First-principles data

MACE-MPA-0 (machine-learned potential) gives a neutral Pb vacancy (next to 6 Te) in Pb4CdSTe4 in C2/m (30-atom cell, from the pure elements) a defect formation enthalpy ΔHf of 1.35 eV.
r²SCAN gives Y4Rh3Bi8 intermetallic in P-4m2, No. 115 a mean density of states in a window of roughly ±0.4 eV centred on EF of 0.603 states/eV per atom.
PET-OMat-S (machine-learned potential) predicts that FeCo9 in P-6m2 has a second-order elastic constant C44 of 74.16 GPa and a νH of 0.233.
PET-MAD-S 1.6 (machine-learned potential) predicts that In2Al6As6BiSb in Cm, No. 8 has a formation enthalpy of -0.38 eV/atom.
HSE predicts that the (100) face of Hf2Zn intermetallic in I4/mmm, No. 139 (6.4 Å film) has a work function φ of 3.96 eV.
N12-SX predicts that the (010) face of ordered Hg0.5Zn0.5Se0.5Te0.5 in Pmn21, No. 31 (8.7 Å film) has a computed band gap Eg of 1.69 eV.
r²SCAN+rVV10 predicts that Rh substituting for Ni (next to 7 Al, 1 Cu and 6 Ni) in Ni6CuAl5 in C2/m (1 in 12) has a mean density of states in a window of roughly ±0.4 eV centred on EF of 0.506 states/eV per atom.
optB88-vdW predicts that tin incorporated on the arsenic sublattice (next to 1 As and 5 In) in ordered In0.5Ga0.5As in Amm2, No. 38 (1 in 24) has a mean density of states in a window of roughly ±0.4 eV centred on EF of 0.331 states/eV per atom.